Calculated properties

According to HSE06, thallium tetrafluoroaluminate (#123) has a computed minimum direct energy gap of 5.51 eV.
According to HSE06, Fr$_2$AgAsBr$_6$ (#99) has a computed minimum direct energy gap of 0.71 eV.
According to HSE06, K$_6$MgSi$_8$ (#148) has a computed minimum direct energy gap of 2.25 eV.
According to PBE, Sb$_2$O$_2$(SO$_4$) (#18) has a computed minimum direct energy gap of 4.08 eV.
According to HSE06, chalcopyrite silver indium telluride has a computed minimum direct energy gap of 0.95 eV. As measured, AgInTe2 (I-42d) has a smallest direct gap of 1.12 eV (300 K, absorption).
At the HSE06 level, Rb2PdI5Br (P42_12) shows a computed minimum direct energy gap of 0.95 eV.
At the HSE06 level, cobalt oxide hydroxide (#31) shows a computed minimum direct energy gap of 3.77 eV.
At the HSE06 level, Li$_2$MgGeS$_4$ (#7) shows a computed minimum direct energy gap of 4.12 eV.
At the HSE06 level, Ca$_2$Zn$_2$SiN$_4$ (#12) shows a computed minimum direct energy gap of 2.25 eV.
According to r2SCANh, Lu$_2$Hf$_5$O$_{13}$ (#1) has a computed minimum direct energy gap of 5.83 eV, a computed E$_g$ (with SOC) of 5.64 eV, a mass per unit volume of 10.37 g/cc and a formation energy ΔE$_{cp}$ relative to the most competing phases of 6 meV atom⁻¹.
At the HSE06 level, Rb3TbI6 (C2) (remark: 4f levels left out) shows a computed minimum direct energy gap of 4.67 eV.
According to HSE06, Sr$_2$LaN$_2$Cl (#164) has a computed minimum direct energy gap of 2.03 eV, a mass per unit volume of 4.91 g/cc and a formation energy ΔE$_{cp}$ relative to the most competing phases of 10 meV atom⁻¹.